gas-phase ion-pair formation e⁻ + SiBr(OMe) → SiBr⁺ + OCH3⁻ + e⁻
functional: CCSD(T)//ωB97X-D3(BJ)
remark: not checked against measurements
thermochemical threshold energy at 0 K: 10.51 eV

gas-phase dissociative electron attachment e⁻ + 1,3,5-C6H3F3 → C6H2F3 (SMILES Fc1[c]c(F)cc(F)c1) + H⁻, parent molecule: 1,3,5-trifluorobenzene
functional: r2SCAN-D4//ωB97X-D3(BJ)
remark: not checked against measurements
thermochemical threshold energy at 0 K: 4.17 eV

gas-phase dissociative ionization e⁻ + BH2(OEt) → BH2 + OEt⁺ (rearranged) + 2 e⁻
functional: B2GP-PLYP-D3(BJ)//ωB97X-D3(BJ)
remark: not checked against measurements
thermochemical threshold energy at 0 K: 12.24 eV

gas-phase dissociative electron attachment e⁻ + CF3COMe → CH3C(O)CF2 + F⁻, parent molecule: 1,1,1-trifluoroacetone
functional: CCSD(T)//ωB97X-D3(BJ)
remark: not checked against measurements
thermochemical threshold energy at 0 K: 1.69 eV

FeS(g) + e⁻ → Fe⁻(g) + S(g)
functional: B2GP-PLYP-D3(BJ)//ωB97X-D3(BJ)
remark: not checked against measurements
thermochemical threshold energy at 0 K: 2.78 eV

gas-phase dissociative ionization e⁻ + GeMeI2 → GeI2 + CH3⁺ + 2 e⁻
functional: PBE0-D3(BJ)//ωB97X-D3(BJ)
remark: not checked against measurements
thermochemical threshold energy at 0 K: 11.46 eV

gas-phase dissociative electron attachment e⁻ + SnH2(PMe3) → SnH(PMe3)⁻ + H
functional: B2GP-PLYP-D3(BJ)//ωB97X-D3(BJ)
remark: not checked against measurements; a ground state's spin is unsure
thermochemical threshold energy at 0 K: 2.20 eV

NiPr2⁻ + SiF2 fragmentation channel in DEA to gaseous SiF2(NiPr2)
functional: PBE0-D3(BJ)//ωB97X-D3(BJ)
remark: not checked against measurements
thermochemical threshold energy at 0 K: 1.44 eV